Computed values

Sb_3 cluster adsorbed on a freestanding MoS2 monolayer with a top-side S vacancy concentration of 1/16, lowest flat-lying form by r2SCAN+rVV10 (remark: the flat form isn't level) → d_min(Sb-Sb) in the cluster 2.72 Å, minimum distance to surface S atoms 2.96 Å, Bader charge transfer from the cluster to the support (positive when the cluster loses electrons) 0.43 e, Σm_Hirshfeld over the cluster atoms (spin only) 0.0 μB, binding energy of the cluster to the surface, relative to the free cluster in the same frozen geometry (positive if bound) 1.32 eV
Sb_6 on 2D hexagonal BN (monolayer), lowest heaped or upright form by r2SCAN+rVV10 → d_min(Sb-Sb) in the cluster 2.85 Å, minimum distance to surface N atoms 3.64 Å, Bader charge transfer from the cluster to the support (positive when the cluster loses electrons) 0.05 e, Σm_Hirshfeld over the cluster atoms (spin only) 0.0 μB, binding energy of the cluster to the surface, relative to the free cluster in the same frozen geometry (positive if bound) 0.68 eV
Sb_3 on β-Mo2N-structured tetragonal W2N(001), bare surface, lowest flat-lying form by PBEsol (remark: the surface is metastable, as it has a lower form) → d_min(Sb-Sb) in the cluster 2.79 Å, minimum distance to surface W atoms 2.78 Å, Bader charge transfer from the cluster to the support (positive when the cluster loses electrons) -0.54 e, Σm_Hirshfeld over the cluster atoms (spin only) 0.0 μB, binding energy of the cluster to the surface, relative to the free cluster in the same frozen geometry (positive if bound) 9.60 eV
antimony cluster containing 3 atoms, supported on ruthenium(0001), lowest flat-lying form by r2SCAN+rVV10 → d_min(Sb-Sb) in the cluster 3.36 Å, minimum distance to surface Ru atoms 2.62 Å, Bader charge transfer from the cluster to the support (positive when the cluster loses electrons) 0.56 e, Σm_Hirshfeld over the cluster atoms (spin only) 0.0 μB, binding energy of the cluster to the surface, relative to the free cluster in the same frozen geometry (positive if bound) 12.05 eV
adsorbed antimony cluster of 6 atoms on the clean Ti-terminated TiN(111) surface, lowest flat-lying form by PBEsol (remark: the slab's magnetism may be an artefact) → d_min(Sb-Sb) in the cluster 3.17 Å, minimum distance to surface Ti atoms 2.77 Å, Bader charge transfer from the cluster to the support (positive when the cluster loses electrons) -3.83 e, Σm_Hirshfeld over the cluster atoms (spin only) 0.0 μB, binding energy of the cluster to the surface, relative to the free cluster in the same frozen geometry (positive if bound) 23.19 eV
Sb_3 on clean AlN(10-10), lowest flat-lying form by r2SCAN+rVV10 → d_min(Sb-Sb) in the cluster 2.86 Å, minimum distance to surface N atoms 2.13 Å, Bader charge transfer from the cluster to the support (positive when the cluster loses electrons) -0.19 e, Σm_Hirshfeld over the cluster atoms (spin only) 0.6 μB, binding energy of the cluster to the surface, relative to the free cluster in the same frozen geometry (positive if bound) 4.54 eV
a 4-atom Sb cluster on Si(111), with one CH3 on each top Si atom, lowest heaped or upright form by r2SCAN+rVV10 → d_min(Sb-Sb) in the cluster 2.82 Å, minimum distance to surface H atoms 3.34 Å, Bader charge transfer from the cluster to the support (positive when the cluster loses electrons) 0.04 e, Σm_Hirshfeld over the cluster atoms (spin only) 0.0 μB, binding energy of the cluster to the surface, relative to the free cluster in the same frozen geometry (positive if bound) 0.41 eV
adsorbed antimony cluster of 3 atoms on clean monoclinic HfO2(-111), lowest heaped or upright form by r2SCAN+rVV10 (remark: the heaped form may be barely stable, or a saddle) → d_min(Sb-Sb) in the cluster 2.76 Å, minimum distance to surface O atoms 2.25 Å, Bader charge transfer from the cluster to the support (positive when the cluster loses electrons) 0.09 e, Σm_Hirshfeld over the cluster atoms (spin only) 0.9 μB, binding energy of the cluster to the surface, relative to the free cluster in the same frozen geometry (positive if bound) 1.08 eV
Sb_3 cluster on graphene, lowest heaped or upright form by r2SCAN+rVV10 → d_min(Sb-Sb) in the cluster 2.70 Å, minimum distance to surface C atoms 3.70 Å, Bader charge transfer from the cluster to the support (positive when the cluster loses electrons) 0.03 e, Σm_Hirshfeld over the cluster atoms (spin only) 1.0 μB, binding energy of the cluster to the surface, relative to the free cluster in the same frozen geometry (positive if bound) 0.36 eV